Q: What does HSE06+rVV10 on r2SCAN+rVV10 geometries give for one Al atom on free-standing monolayer h-BN with a four-atom hole (one N and its three neighbours) whose 6 rim atoms are replaced by O (remark: not checked against measurements)?
A: The cross-layer diffusion barrier starting at the landing site is 0.45 eV.

Q: What does transition-state theory on r2SCAN+rVV10 give for the reaction AlMe2(OiPr) → C5H12AlO* + H* (by C-H scission; AlMe2(OiPr) = isopropoxodimethylaluminium) at a full inhibitor layer of acetic acid (bound by AcOH → C2H3O2* + ½ H2; 6.7 per nm²) on clean Cu(111) (1.48 nm² cell, gas at 10 Pa) (remark: not checked against measurements; the inhibitors move aside, over an unknown barrier; with estimated vibrations)?
A: The log10 of the prefactor of the reaction from the adsorbed state in s⁻¹ at 250 °C is 13.3 and the common logarithm of the forward reaction rate coefficient (per second, from the adsorbed state) at 250 °C is -2.7.

Q: What does r2SCAN-D4/SMD//B3LYP-D4 give for the aqueous cleavage of the Si-O bond of Si(CH3)3-OSi(OH)3 (a cluster model of a silylated oxide or low-k film) by acid hydrolysis with H3O⁺ (3 further explicit waters, etchant at 1 mol/L, direct path with no adduct) (remark: this method missed its lab check; probably too high, as the hydronium must stay beside the bond)?
A: The Δ‡G at 25 °C (greatest increase from the reactants or any preceding local minimum) is 97.8 kJ/mol and the log₁₀(k_TST/s⁻¹) per bond (25 °C, [etchant] = 1 M) is -4.3.

Task: estimate the rev-vdW-DF2 result for Zr2P in Cmmm (remark: not checked against measurements).
Answer: formation energy per atom (from solid Zr and black phosphorus) -1.13 eV/atom